{"compound": "In₅Ga₂N₇", "space_group": "No. 119", "system": "As-on-N substitution (site 1 of 4), doped with 14.3% arsenic", "method": "hybrid DFT (HSE06)", "theoretical E_LUMO − E_HOMO [eV]": 0.000}
{"compound": "NiV2O6", "space_group": "Amm2", "system": "N substituting for O (2-fold site), 4.17% N", "method": "hybrid DFT (HSE06)", "theoretical E_LUMO − E_HOMO [eV]": 1.591, "total magnetization of the cell [μB]": 9, "largest atomic spin magnetic moment [μB]": 1.755}
{"compound": "Rb3FeO3", "space_group": "C2/m", "system": "N substituting for O (5-fold site), 1 in 12", "method": "AM05", "theoretical E_LUMO − E_HOMO [eV]": 0.101}
{"compound": "Mn₂Cr₃AlS₈", "space_group": "No. 166", "method": "DFT (PBEsol)", "theoretical E_LUMO − E_HOMO [eV]": 0.032, "theoretical largest energy gap near the Fermi level [eV]": 0.373}
{"compound": "CaPdF5", "space_group": "C2/c", "system": "O substituting for F (site 1 of 3), 3.33% O", "method": "DFT (LDA)", "remark": "doubtful", "theoretical E_LUMO − E_HOMO [eV]": 0.000}
{"compound": "PtS₄F", "space_group": "No. 2", "system": "O-on-F substitution, substitution level 1/4", "method": "rVV10", "theoretical E_LUMO − E_HOMO [eV]": 0.000}
{"compound": "Cd5RuTe6", "space_group": "P1", "system": "close pair", "method": "WC", "theoretical E_LUMO − E_HOMO [eV]": 0.000}
{"compound": "Ga₃Al₂N₂P₃", "space_group": "No. 119", "method": "OFR2", "theoretical E_LUMO − E_HOMO [eV]": 0.115}
{"compound": "Ca₈AuBi₅", "space_group": "No. 82", "system": "neutral interstitial C atom, supercell of 28 atoms", "method": "AK13", "theoretical E_LUMO − E_HOMO [eV]": 0.340}
{"compound": "Be4Cu8Sn4PS15", "space_group": "Cm", "method": "DFT (PBEsol)", "theoretical E_LUMO − E_HOMO [eV]": 0.000}
{"compound": "ordered In₀.₆Al₀.₄As₀.₂Sb₀.₈", "space_group": "No. 119", "method": "DFT (LDA)", "theoretical E_LUMO − E_HOMO [eV]": 0.000}
{"compound": "ordered Hg₀.₅Zn₀.₅S₀.₂₅Te₀.₇₅", "space_group": "No. 8", "system": "neutral Zn vacancy (next to 4 Te), supercell of 32 atoms", "method": "optB88-vdW", "theoretical E_LUMO − E_HOMO [eV]": 0.000}
{"compound": "vanadium(IV) oxyfluoride", "space_group": "No. 34", "method": "M08-HX", "theoretical E_LUMO − E_HOMO [eV]": 8.299, "largest atomic spin magnetic moment [μB]": 1.070}
{"compound": "SrIn2P2", "space_group": "R-3m", "system": "Sn substituting for P, 1 in 14", "method": "vdW-DF-cx", "theoretical E_LUMO − E_HOMO [eV]": 0.000}
{"compound": "WCl₃Br", "space_group": "No. 12", "system": "I-on-Br substitution, substitution level 1/6", "method": "HSE06+D3(BJ)", "theoretical E_LUMO − E_HOMO [eV]": 1.075}
{"compound": "scheelite-type calcium molybdenum oxide", "system": "As-on-O substitution, substitution level 1/16", "method": "HSE12s", "theoretical E_LUMO − E_HOMO [eV]": 1.280, "total magnetization of the cell [μB]": 1, "largest atomic spin magnetic moment [μB]": 0.374}
{"compound": "rutile-type silicon(IV) oxide", "system": "Au-on-Si substitution, substitution level 1/16", "method": "DD-r2SCANH", "theoretical E_LUMO − E_HOMO [eV]": 3.821, "total magnetization of the cell [μB]": 1, "largest atomic spin magnetic moment [μB]": 0.499}
{"compound": "Ba₄Sr₂O₅N", "space_group": "No. 1", "system": "intermediate defect pair", "method": "hybrid DFT (HSE06)", "theoretical E_LUMO − E_HOMO [eV]": 1.681, "total magnetization of the cell [μB]": 2, "largest atomic spin magnetic moment [μB]": 0.883}
{"compound": "Sn4GeS4Se", "space_group": "Cm", "system": "Al substituting for Sn (site 1 of 4), 1 in 12", "method": "DFT (LDA)", "theoretical E_LUMO − E_HOMO [eV]": 0.000}
{"compound": "chalcopyrite copper aluminium ditelluride", "system": "Fe-on-Cu substitution, substitution level 1/8", "method": "evGW@r2SCAN", "theoretical E_LUMO − E_HOMO [eV]": 0.408}
{"compound": "ordered InP₀.₅As₀.₅", "space_group": "No. 25", "system": "neutral In-on-P antisite defect (site 2 of 3), supercell of 32 atoms", "method": "hybrid DFT (HSE06)", "remark": "doubtful: the moment doesn't fit the electron count, so bands are partly filled on this k-mesh", "theoretical E_LUMO − E_HOMO [eV]": 0.000, "total magnetization of the cell [μB]": 1.5, "largest atomic spin magnetic moment [μB]": 0.233}
{"compound": "NbVO₅", "space_group": "No. 62", "system": "Au-on-vanadium substitution, substitution level 1/4", "method": "DFT (PBEsol)", "remark": "doubtful: the moment doesn't fit the electron count, so bands are partly filled on this k-mesh", "theoretical E_LUMO − E_HOMO [eV]": 0.000}
{"compound": "layered lithium niobite", "system": "Mg-on-Nb substitution, substitution level 1/8", "method": "DD-PBE0", "remark": "doubtful: a hybrid seldom loses a moment, so this one has probably kept a false state from its start", "theoretical E_LUMO − E_HOMO [eV]": 0.000, "total magnetization of the cell [μB]": 0.110, "largest atomic spin magnetic moment [μB]": 0.015}
{"compound": "In₃P₂As", "space_group": "No. 6", "system": "Sb-on-P substitution (site 3 of 4), doped with 6.25% antimony", "method": "DFT (PBEsol)", "theoretical E_LUMO − E_HOMO [eV]": 0.128}
{"compound": "InGa₂As₃", "space_group": "No. 25", "system": "Be-on-Ga substitution (site 1 of 3), substitution level 1/8", "method": "DFT (LDA)", "theoretical E_LUMO − E_HOMO [eV]": 0.000}
{"compound": "K8BC7", "space_group": "P2", "system": "far pair", "method": "DFT (PBEsol)", "theoretical E_LUMO − E_HOMO [eV]": 0.689}
{"compound": "cubic Laves phase Au₂Pb", "system": "Bi-on-Pb substitution, doped with 12.5% bismuth", "method": "WC", "theoretical E_LUMO − E_HOMO [eV]": 0.000}
{"compound": "MgNbRuIr", "space_group": "No. 216", "system": "neutral Mg-on-Nb antisite defect, supercell of 32 atoms", "method": "hybrid DFT (HSE06)", "theoretical E_LUMO − E_HOMO [eV]": 0.000}
{"compound": "In₅Al₂P₄Sb₃", "space_group": "No. 8", "method": "DFT (r2SCAN)", "theoretical E_LUMO − E_HOMO [eV]": 0.000}
{"compound": "germanium carbide", "space_group": "No. 10", "system": "neutral C vacancy (site 2 of 2), supercell of 32 atoms", "method": "DFT (LDA)", "remark": "doubtful: the moment doesn't fit the electron count, so bands are partly filled on this k-mesh", "theoretical E_LUMO − E_HOMO [eV]": 0.000}
{"compound": "TiV₃O₈", "space_group": "No. 6", "method": "HISS", "theoretical E_LUMO − E_HOMO [eV]": 3.555, "largest atomic spin magnetic moment [μB]": 0.822}
{"compound": "Sr₄AuN₂I", "space_group": "No. 166", "system": "Te-on-I substitution, substitution level 1/4", "method": "DFT (r2SCAN)", "theoretical E_LUMO − E_HOMO [eV]": 0.000}